[transition-state theory on rev-vdW-DF2//r2SCAN+rVV10] hydroxylated α-cristobalite SiO2(101) with 4.9 single silanols per nm², reaction O-SiPh(OMe)2* + H2O + H2O → O-SiPh(OH)(OMe)* + MeOH + H2O (co-reactant's ligand exchange; following O-H* + SiPh(OMe)3 → O-SiPh(OMe)2* + MeOH; the grafted Si is bonded to one O of the surface), 1.63 nm² surface cell (remark: r2SCAN+rVV10 missed its lab check on barriers; a higher saddle may lie on the way; the products lie above the transition state): base-10 logarithm of the rate constant (s⁻¹) at 100 °C, with the adsorbed state as the initial state = -5.0, base-10 logarithm of the rate constant (s⁻¹) at 200 °C, with the adsorbed state as the initial state = -1.5, base-10 logarithm of the rate constant (s⁻¹) at 300 °C, with the adsorbed state as the initial state = 0.7, base-10 logarithm of the rate constant (s⁻¹) at 400 °C, with the adsorbed state as the initial state = 2.3